Computed values

compound, case, functional, refractive index at 480 nm (for photon energies below the direct gap), birefringence Δn at 480 nm for a photon energy below the direct gap
spinel magnesium scandium selenide, "gap: G0W0, wavelength: 480, thickness: 500", "r2SCAN+rVV10 with independent particles and G0W0's gap, at 480 nm", 2.69, 0.000